DFT results

Fe3Co2Ni [Cmmm], (010) surface, 5.8 Å film by r2SCAN+rVV10 → mean density of states in a window of roughly ±0.2 eV centred on E_F 0.800 states/eV per atom, spin polarisation near the Fermi level -71.22 %, maximum local spin moment 3.141 Bohr magnetons
L12 Pd3Pt, neutral Pt-on-Pd antisite defect (Pt_{Pd}), cell size N_atoms = 32 by DFT (PBEsol) → mean density of states in a window of roughly ±0.4 eV centred on E_F 1.554 states/eV per atom
Na5SrCaP3 [I-4m2], (100) face, 5.0 Å thin film by rSCAN (remark: doubtful: it includes the strain energy of another functional's geometry) → surface energy 0.37 J/m2
YCBr, freestanding sheet by r2SCAN meta-GGA → mean density of states in a window of roughly ±0.4 eV centred on E_F 0.231 states/eV per atom